Simulation summary

When the reaction ZrBr3* + F* → ZrFBr3(g) at the added Zr atom (originally bonded to 6 F) on β-ZrF$_4$(100) decorated with a single ZrF$_4$ unit (1.54 nm² slab cell) is calculated with RPBE//r2SCAN+rVV10 (remark: not checked against measurements; a state may be metastable), the desorption energy of the etch product is -0.61 eV.